Computed values

According to DFT-r2SCAN, Ga3B2NAs4 (R3m, rhombohedral) (remark: doubtful: the result may have an error that comes from the set-up or the analysis) has a first-shell ⟨d⟩ at the As site of 2.180 angstrom.
At the rVV10 level, CH2As4 (Pm, monoclinic) shows a first-shell ⟨d⟩ at the As site of 2.284 angstrom.
At the r2SCAN+D3(BJ) level, ScAs3Se4Te2 (Cm) shows a first-shell ⟨d⟩ at the As site of 2.771 angstrom.